First-principles data

According to r2SCAN+rVV10, Cs$_2$HgTiS$_4$ in Fddd has a formation energy of -1.29 eV atom⁻¹.

At the DFT-HSE06 level, KIn$_2$F$_7$ in Immm shows a calculated minimum direct band gap of 6.20 eV and a calculated E$_{gap}$ with SO coupling of 6.20 eV.

At the DFT-r2SCAN level, Y$_4$Ru$_3$Cu in P4/mmm shows a real part of the dielectric function at 633 nm of -3.7 and an imaginary permittivity ε″ at 633 nm of 16.

At the DFT-r2SCAN level, Sc$_6$RuPd$_5$ in Cmmm shows a scandium 3d occupation number per atom of 1.7, an occupied Sc 3d band center relative to the Fermi level of -2.47 eV, a ruthenium 4d occupation number per atom of 7.6, an occupied Ru 4d band center relative to the Fermi level of -2.20 eV, a palladium 4d occupation number per atom of 9.3 and an occupied Pd 4d band center relative to the Fermi level of -3.78 eV.

At the DFT-r2SCAN level, Hf6ZnSe2 in P-62m shows a minimum Hf–Zn interatomic distance of 2.62 Å and a minimum Hf–Se interatomic distance of 2.77 Å.

According to r2SCAN+rVV10, C$_{18}$H$_{24}$N$_6$O$_6$S$_2$ in P$\bar{1}$ has an energy spacing of the two uppermost valence bands of 0.45 eV.

According to DFT-r2SCAN, CaRu2GeC in Cmcm has a principal component of the electric field gradient at the carbon site of -3.23 ×10²¹ V/m² and an asymmetry parameter of the electric field gradient at C of 0.29.

According to DFT-r2SCAN, MgZn in Cmmm has a g(E$_F$) of 0.31 per eV per atom.

At the r2SCAN+U level, RbK2CrO4 in Fmm2, No. 42 shows a hole eff. mass (a direction) of 8.1 m_e, a hole effective mass along c of 18 m_e and a hole effective mass along b of 44 m_e.

At the DFT-r2SCAN level, Sc$_3$BSb in Pm$\bar{3}$m shows a Fermi-level density of states g(E$_F$) in the presence of SOC of 0.51 per eV per atom.

At the DFT-HSE06 level, CaCrF$_4$ in I4/mcm shows a largest unsigned sphere-projected magnetic moment among chromium sites of 3.11 μB.

According to DFT-r2SCAN, ScNbSi$_2$O$_8$ in I$\bar{4}$m2 has a density-of-states mass of conduction electrons of 5.6 m_e, an effective density of states for electrons at T = 300 K of 3.3e+20 cm⁻³, an energy distance from the lowest conduction band to the next of 1.00 eV, a hole eff. mass of 2.5 m_e, an effective hole mass for density of states calculations of 3.5 m_e and a N$_v$ at 300 K of 1.7e+20 cm⁻³.